DFT results

Crystal; Symmetry; System; Method; Remark; Result
InGaZnO4; P2/m; N on O's site next to Si on Ga's site, with its cations ordered, in its lowest form at each charge; HSE; not checked against measurements; "double donor level (2+/+) above E_v 0.72 eV; pressure dependence of the (+2/+1) level above E_V, d(E_T − E_V)/dP -32 meV/GPa; d[E_C − ε(+2/+1)]/dP 55 meV/GPa"
bare α-Al2O3(0001); -; N atom (bonded to 2 C, and to Al of the surface) of intact adsorbed pyridine, coverage 0.73 per nm²; PBEsol ΔSCF on r2SCAN+rVV10 geometries; "not checked against measurements; less sure, as electrons probably drifted into a level that the hole pulls down"; core-level N 1s binding-energy shift (relative to N bonded to 2 C in gaseous pyridine) 1.34 eV